DFT results

formula, space group, case, theory, remark, result
wurtzite GaN, -, "Li-Sn pair (Li_Ga–Sn_Ga), charge 0, spin 1/2, about C1 symmetry, nucleus: Li with 4 N at 1.94 to 2.34 Å, part of the defect, 2.34 Å from the atom with the most spin", PBEsol on HSE06 geometries, -, ⁷Li isotropic hyperfine coupling constant -4.55 MHz; anisotropic ⁷Li hyperfine constant b (A∥ = a + 2b) 1.88 MHz; nuclear quadrupole coupling constant of lithium-7 -0.28 MHz; Voronoi spin population of the atom 0.019 electrons
CH3Cl* → CH3* + Cl* on Rh(100), -, -, optB88-vdW//rev-vdW-DF2, not checked against measurements, energy of reaction with all species adsorbed separately -1.41 eV
monoclinic HfO2, -, "Zr-vacancy pair (Zr_Hf–V_O), charge -1, spin 1/2, on the O site with 4 Hf at a mean 2.20 Å, about C1 symmetry, nucleus: Zr with 6 O at 2.12 to 2.28 Å, part of the defect and with the most spin", HSE, "hardly checked against measurements for such a metal; the orbital term is left out, and may be large; the isotropic part lacks core polarization", axial hyperfine parameter b of ⁹¹Zr (defined by A∥ = a + 2b) -11.4 MHz
CH3CH(CH3)O* → CH3C(CH3)O* + H* on Co(0001), -, -, optB88-vdW//rev-vdW-DF2, not checked against measurements, energy of reaction with all species adsorbed separately 0.40 eV
the reaction cyclo[C(O)CCH2CH2CHCCH2CH2]* + O* → cyclo[C(O)CCHCH2CHCCH2CH2]* + OH* on Pt(111), -, -, RPBE//rev-vdW-DF2, -, E_act vs. separately adsorbed reactants 1.08 eV
amorphous In-Zn oxide (In:Zn = 1:3), -, "Zn atom (bonded to 5 O; 2.50 Å from the defect) at interstitial H (charge -1; as a hydroxyl; nearest metals Zn at 2.3 Å, Zn at 2.5 Å, Zn at 2.7 Å, In at 2.7 Å and In at 2.7 Å)", r²SCAN, "not checked against measurements; a learned potential made the glass; it may ionize in a larger cell; metals trap two of the electrons, and in HSE06 such forms are almost never as stable as charge +1; without the cell's charged background, about 0.2 eV higher per unit of positive charge; with the core hole its sign may differ", "Zn 1s binding energy shift in the initial-state approximation, relative to the Zn mean in the pristine film 0.02 eV; defect-induced initial-state shift in the Zn 1s binding energy of the same atom -0.01 eV"
TiB2, P6/mmm, "dissolved Ta, rich limits set by the pure elements or spontaneous vacancies, ignoring other compounds", PBEsol on r2SCAN geometries, not checked against measurements; may not be converged with the cell's size; this route is in doubt, "Q_int (equilibrium, Ti-rich, from the most stable site) 14.32 eV; Q_int (equilibrium, B-rich, from the most stable site) 17.71 eV"
a free-standing (101) film of 10 cation layers cut from rutile (P42/mnm) GeO2, -, bare, r2SCAN+rVV10, not checked against measurements, "cation layer 1–2 spacing (surface layer = 1, avg. of both sides) 2.399 Å; cation layer 2–3 spacing (surface layer = 1, avg. of both sides) 2.416 Å; cation layer 3–4 spacing (surface layer = 1, avg. of both sides) 2.405 Å; cation layer 4–5 spacing (surface layer = 1, avg. of both sides) 2.407 Å; cation layer 5–6 spacing (surface layer = 1, avg. of both sides) 2.407 Å"
"AlN(10-10) fully terminated with OH on the top Al atoms and H on the top N atoms, one per atom", -, "recoil ejection of Al from the surface, primary knock-on atom Al, 3.09 Å deeper than the outermost atom, 4 Al–N bonds to the slab, directed along the normal toward vacuum, 0.93 nm² cell, 0 K", PBEsol on r2SCAN geometries, not checked against measurements, frozen-geometry removal energy E_rem of neutral Al 14.10 eV
(0001) face of beta-Si3N4 carrying 6.0 NH2 sites and 6.0 NH sites per nm², -, "band of the Si-N stretch of NH bonded to Hf and Si (one mode per cell) at the reacting site after the step N-H* + Hf(MeCp)2Me(OMe) → N-Hf(MeCp)2(OMe)* + CH4, A_cell = 1.5 nm²", rev-vdW-DF2, the product may have lower forms, mean bond distance of the stretching bonds 1.735 Å
amorphous In-Ga-Zn oxide (In:Ga:Zn = 1:4:1), -, "Ga atom (bonded to 4 O; 2.77 Å from the defect) at an O vacancy holding two H (charge +2; as one H on metal and a hydroxyl; the missing O was bonded to 2 Ga and 1 Zn; nearest metals Ga at 1.8 Å, Ga at 1.9 Å, Zn at 2.6 Å, Ga at 2.9 Å and Ga at 3.7 Å)", HSE06 on r2SCAN geometries, such values missed their lab check; a learned potential made the glass, ⁷¹Ga quadrupole coupling C_Q (eQV_zz/h) -19.2 MHz
gas-phase ligand exchange Ir(acac)3 + AlH3 → IrH(acac)2 + AlH2(acac), -, acac: acetylacetonate, transition-state theory with Eckart tunneling on PBE0-D3(BJ)//ωB97X-D3(BJ), "not checked against measurements; in ωB97M-V at 300 °C it's limited by collisions, so only an upper bound; part of the path wasn't followed, so the barrier may be higher; a far lower saddle may exist; overstated, as the saddle lies below the reactants", log10(k∞/cm³ molecule⁻¹ s⁻¹) at 100 °C -9.4; log10(k∞/cm³ molecule⁻¹ s⁻¹) at 200 °C -9.3; log10(k∞/cm³ molecule⁻¹ s⁻¹) at 300 °C -9.4; log10(k∞/cm³ molecule⁻¹ s⁻¹) at 400 °C -9.5